Calculated properties

Within r2SCAN meta-GGA, orthorhombic Sr₂Ir₂In (Immm, #71) is found to have a unscreened plasma energy of free electrons of 3.57 eV, a least unscreened plasma energy over polarisations of 2.42 eV, a lowest plasmon of 11.05 eV, a plasmonic quality −ε1/ε2 at 633 nm of 0.07, a sunlight absorbed by an opaque piece of 51 % and a daylight through a 10 nm film of 32 %.
Within r2SCAN meta-GGA, tetragonal FeNi₂InN (P4/mmm, #123) is found to have a unscreened plasma energy of free electrons of 2.78 eV, a least unscreened plasma energy over polarisations of 2.72 eV, a lowest plasmon of 14.88 eV, a sunlight absorbed by an opaque piece of 54 %, a daylight through a 10 nm film of 32 % and a width of hyperbolic range of 0.00 eV.
Within r²SCAN+rVV10, monoclinic BaPdAuBi₂ (P2₁/m, #11) is found to have a unscreened plasma energy of free electrons of 3.59 eV, a least unscreened plasma energy over polarisations of 2.84 eV, a lowest plasmon of 10.76 eV, a plasmonic quality −ε1/ε2 at 633 nm of 0.05, a sunlight absorbed by an opaque piece of 44 % and a daylight through a 10 nm film of 35 %.
Within r2SCAN meta-GGA, hexagonal BaPt₂Cu₃ (P6/mmm, #191) is found to have a unscreened plasma energy of free electrons of 4.68 eV, a least unscreened plasma energy over polarisations of 4.16 eV, a lowest plasmon of 6.63 eV, a plasmonic quality −ε1/ε2 at 633 nm of 0.07, a sunlight absorbed by an opaque piece of 43 % and a daylight through a 10 nm film of 29 %.
Within r2SCAN meta-GGA, tetragonal MgIrIn₄ (I4/mcm, #140) is found to have a unscreened plasma energy of free electrons of 3.99 eV, a least unscreened plasma energy over polarisations of 3.73 eV, a lowest plasmon of 12.42 eV, a sunlight absorbed by an opaque piece of 42 %, a daylight through a 10 nm film of 23 % and a width of hyperbolic range of 0.00 eV.
Within r2SCAN meta-GGA, rhombohedral Ca₂Rh₃Bi (R3̄m, #166) is found to have a unscreened plasma energy of free electrons of 3.56 eV, a least unscreened plasma energy over polarisations of 3.12 eV, a lowest plasmon of 9.24 eV, a plasmonic quality −ε1/ε2 at 633 nm of 0.70, a sunlight absorbed by an opaque piece of 38 % and a daylight through a 10 nm film of 34 %.
rhombohedral Cr₂RuC (R3m, #160) was studied in r2SCAN meta-GGA, where its unscreened plasma energy of free electrons equals 3.37 eV, its least unscreened plasma energy over polarisations equals 2.48 eV, its lowest plasmon equals 11.81 eV, its plasmonic quality −ε1/ε2 at 633 nm equals 0.12, its sunlight absorbed by an opaque piece equals 32 % and its daylight through a 10 nm film equals 9 %.
Within r2SCAN meta-GGA, monoclinic Pd₈Au₂Sn (C2/m, #12) is found to have a unscreened plasma energy of free electrons of 4.16 eV, a least unscreened plasma energy over polarisations of 3.85 eV, a plasmonic quality −ε1/ε2 at 633 nm of 0.49, a sunlight absorbed by an opaque piece of 33 %, a daylight through a 10 nm film of 25 % and a width of hyperbolic range of 0.00 eV.
Within r2SCAN meta-GGA, tetragonal Ca₂TiPt₃Ge₄ (P4̄m2, #115) is found to have a unscreened plasma energy of free electrons of 3.60 eV, a least unscreened plasma energy over polarisations of 1.88 eV, a lowest plasmon of 15.36 eV, a plasmonic quality −ε1/ε2 at 633 nm of 0.08, a sunlight absorbed by an opaque piece of 43 % and a daylight through a 10 nm film of 26 %.
tetragonal Ti₄Co₄Ge₇ (I4/mmm, #139) was studied in r2SCAN meta-GGA, where its unscreened plasma energy of free electrons equals 2.18 eV, its least unscreened plasma energy over polarisations equals 1.74 eV, its lowest plasmon equals 20.67 eV, its sunlight absorbed by an opaque piece equals 47 %, its daylight through a 10 nm film equals 27 % and its width of hyperbolic range equals 0.00 eV.
Within r²SCAN+rVV10, rhombohedral CaIn₄SnSe₈ (R3m, #160) is found to have a unscreened plasma energy of free electrons of 1.79 eV, a least unscreened plasma energy over polarisations of 1.66 eV, a lowest plasmon of 15.16 eV, an interband onset of 0.53 eV, a sunlight absorbed by an opaque piece of 75 % and a daylight through a 10 nm film of 66 %.
Within r2SCAN meta-GGA, Pt3As2 (C2/c) is found to have a unscreened plasma energy of free electrons of 4.16 eV, a least unscreened plasma energy over polarisations of 3.71 eV, a lowest plasmon of 18.77 eV, a plasmonic quality −ε1/ε2 at 633 nm of 0.21, a sunlight absorbed by an opaque piece of 38 % and a daylight through a 10 nm film of 22 %.
cubic ScRu₂Si (Fm3̄m, #225) was studied in r2SCAN meta-GGA, where its unscreened plasma energy of free electrons equals 4.65 eV, its lowest plasmon equals 1.46 eV, its width of clear window above plasmon equals 0.00 eV, its sunlight absorbed by an opaque piece equals 49 %, its daylight through a 10 nm film equals 24 % and its mean interband ε2 from 800 to 2500 nm equals 19.
hexagonal Zr₅SiBi₃ (P6₃/mcm, #193) was studied in r2SCAN meta-GGA, where its unscreened plasma energy of free electrons equals 2.42 eV, its least unscreened plasma energy over polarisations equals 2.03 eV, its lowest plasmon equals 17.07 eV, its plasmonic quality −ε1/ε2 at 633 nm equals 0.07, its sunlight absorbed by an opaque piece equals 43 % and its daylight through a 10 nm film equals 26 %.
Within r2SCAN meta-GGA, monoclinic La₂NiPt₆Ge (C2/m, #12) is found to have a unscreened plasma energy of free electrons of 2.94 eV, a least unscreened plasma energy over polarisations of 2.72 eV, a lowest plasmon of 21.83 eV, a plasmonic quality −ε1/ε2 at 633 nm of 0.02, a sunlight absorbed by an opaque piece of 42 % and a daylight through a 10 nm film of 19 %.
Within r2SCAN meta-GGA, orthorhombic Ta₄Ir₅In (Pmmm, #47) is found to have a unscreened plasma energy of free electrons of 5.51 eV, a least unscreened plasma energy over polarisations of 2.74 eV, a lowest plasmon of 14.44 eV, a sunlight absorbed by an opaque piece of 40 %, a daylight through a 10 nm film of 18 % and a width of hyperbolic range of 0.00 eV.
rhombohedral CaLa₄Mg₂ (R3̄m, #166) was studied in r2SCAN meta-GGA, where its unscreened plasma energy of free electrons equals 2.72 eV, its least unscreened plasma energy over polarisations equals 2.64 eV, its lowest plasmon equals 9.71 eV, its plasmonic quality −ε1/ε2 at 633 nm equals 0.62, its sunlight absorbed by an opaque piece equals 34 % and its daylight through a 10 nm film equals 25 %.
Within r2SCAN meta-GGA, Sr4Zn3 (R-3m) is found to have a unscreened plasma energy of free electrons of 2.51 eV, a least unscreened plasma energy over polarisations of 2.32 eV, a lowest plasmon of 9.27 eV, a plasmonic quality −ε1/ε2 at 633 nm of 0.81, a sunlight absorbed by an opaque piece of 34 % and a daylight through a 10 nm film of 47 %.
Ti2WCu (Fm-3m) was studied in r2SCAN meta-GGA, where its unscreened plasma energy of free electrons equals 4.50 eV, its lowest plasmon equals 15.09 eV, its plasmonic quality −ε1/ε2 at 633 nm equals 0.23, its sunlight absorbed by an opaque piece equals 36 %, its daylight through a 10 nm film equals 20 % and its mean interband ε2 from 800 to 2500 nm equals 56.
CaY2Sn2 (P4/mbm) was studied in r2SCAN meta-GGA, where its unscreened plasma energy of free electrons equals 1.97 eV, its lowest plasmon equals 13.12 eV, its sunlight absorbed by an opaque piece equals 52 %, its daylight through a 10 nm film equals 27 %, its width of hyperbolic range equals 0.00 eV and its mean interband ε2 from 800 to 2500 nm equals 21.
tetragonal LaMoRuP₂ (I4̄m2, #119) was studied in r2SCAN meta-GGA, where its unscreened plasma energy of free electrons equals 3.58 eV, its least unscreened plasma energy over polarisations equals 3.12 eV, its lowest plasmon equals 16.78 eV, its sunlight absorbed by an opaque piece equals 49 %, its daylight through a 10 nm film equals 27 % and its width of hyperbolic range equals 0.00 eV.
tetragonal Sr₂Au₄Ga₃Sb (P4̄m2, #115) was studied in r2SCAN meta-GGA, where its unscreened plasma energy of free electrons equals 4.66 eV, its least unscreened plasma energy over polarisations equals 2.93 eV, its lowest plasmon equals 12.28 eV, its plasmonic quality −ε1/ε2 at 633 nm equals 0.49, its sunlight absorbed by an opaque piece equals 35 % and its daylight through a 10 nm film equals 30 %.
Within r2SCAN meta-GGA, orthorhombic Y₂Ni₂Si₃ (Cmcm, #63) is found to have a unscreened plasma energy of free electrons of 2.35 eV, a least unscreened plasma energy over polarisations of 1.92 eV, a lowest plasmon of 16.59 eV, a sunlight absorbed by an opaque piece of 49 %, a daylight through a 10 nm film of 24 % and a width of hyperbolic range of 0.00 eV.
Within r2SCAN meta-GGA, monoclinic Hf₄S (P2/c, #13) is found to have a unscreened plasma energy of free electrons of 2.62 eV, a least unscreened plasma energy over polarisations of 2.38 eV, a lowest plasmon of 17.04 eV, a sunlight absorbed by an opaque piece of 47 %, a daylight through a 10 nm film of 20 % and a width of hyperbolic range of 0.00 eV.